First-principles data

[MACE-MPA-0 (machine-learned potential)] AsC₄Hf₅ (Immm): Hill-averaged shear modulus GH = 134.9 GPa, polycrystalline Young's modulus (Hill) = 331.5 GPa, polycrystalline Poisson's ratio ν (Hill average) = 0.228, longitudinal sound velocity vl (polycrystalline) = 5.623 km/s, S-wave velocity of the polycrystalline material = 3.337 km/s, Debye temperature from elastic constants = 457.4 K